First-principles data

tetragonal Sn3AgNi12 (P4/mmm), cobalt atom occupying a nickel lattice site (site 1 of 5), doped with 8.33% cobalt | PBEsol+DMFT | maximum PM-phase persistent d-shell moment 1.631 μB | largest instantaneous d-electron local moment 1.862 μB
La2Pt2Ge3 (P21/m), K substituting for La (9-fold site), 1 in 8 | DFT-HSE06 | DOS near E_F (about ±0.4 eV) 0.277 states/eV per atom
tetragonal NbTiPb2O6 (P4/mmm), ruthenium atom occupying a titanium lattice site, substitution level 1/4 | DFT-r2SCAN | lattice parameter a 4.003 Å | cell length c 8.005 Å | avg. dopant–NN distance (6 neighbors) 2.063 Å | relative change in mean atomic volume 0.149 %
TaMo3W4B4 (Amm2) | r²SCAN+SOC | DOS near E_F (about ±0.4 eV) 0.483 states/eV per atom